Computed values

* Sr-Pb compound SrPb2 [P-3m1, no. 164]: optB86b-vdW volume 34.5 Å³ per atom
* SnS (tin monosulfide) [P213, no. 198], temperature: 300, bands: hse06, carriers: holes, doping: 19: perturbation theory (r2SCAN) electronic permittivity, as AMSET was given it 10.4
* zirconium tin oxide (Zr5Sn3O) [P63/mcm, no. 193], spin-orbit: if heavy: the Boltzmann equation for a metal (r2SCAN, scaled by Ziman's formula, with PBEsol's spin-orbit correction) phonon-limited resistivity at 77 K by Ziman's formula in r2SCAN, with any correction for spin-orbit coupling 11.60 μΩ cm
* Zr-Nb compound ZrNb7 [R-3m, no. 166], (10-11) facet: r²SCAN surface energy 2.00 J/m²
* strontium nickel palladium hydride (Sr2NiPdH6) [Fm-3m, no. 225]: r²SCAN volume 10.5 Å³ per atom
* Sc-Ti-Ru compound ScTiRu2 [P4/mmm, no. 123], (211) facet: GGA-PBEsol surface energy 2.65 J/m²
* aluminum hafnium titanium oxide (Al2HfTi2O9) [R-3c, no. 167]: DD-RSH-CAM with spin-orbit coupling calculated excess of the least direct gap over the band gap by DD-RSH-CAM 0.02 eV
* neodymium rhodium telluride (NdRhTe) [F-43m, no. 216]: r2SCAN+rVV10 volume 24.1 Å³ per atom
* AlP (aluminum phosphide) [Pbam, no. 55]: r²SCAN magnetic moment 0.00 μB per atom
* HgGaAlGeP4 [P21, no. 4]: HSE formation energy -0.32 eV per atom
* Zn12GaAl3Sb8Te10 [P1, no. 1]: r²SCAN bulk modulus 48 GPa
* HfTiCuGa2Al3 [Pmm2, no. 25]: GGA-PBEsol magnetic moment 0.00 μB per atom
* half-Heusler TiNiSi: HSE06 with spin-orbit coupling where it matters, over all directions electron effective mass 0.69 electron masses
* KNa2Pb3Mg3In3Se12 [I222, no. 23]: r²SCAN volume 25.3 Å³ per atom
* K3Na3Sc2In4O12 [C2/m, no. 12]: HSE calculated band gap 4.24 eV
* MoN (molybdenum mononitride) [P-6m2, no. 187], spin-orbit: if heavy: r²SCAN phonon-limited resistivity at 300 K along the best direction 16.68 μΩ cm, ratio of the highest to the lowest resistivity by direction 6.69, phonon-limited resistivity at 77 K by Ziman's formula in r2SCAN, with any correction for spin-orbit coupling 2.69 μΩ cm, rise of the phonon-limited resistivity with temperature at 300 K in r2SCAN, with any correction for spin-orbit coupling 0.407 % per K, Drude lifetime of the electrons at 300 K in r2SCAN, with any correction for spin-orbit coupling 5.5 fs, plasma energy in r2SCAN, with any correction for spin-orbit coupling 6.17 eV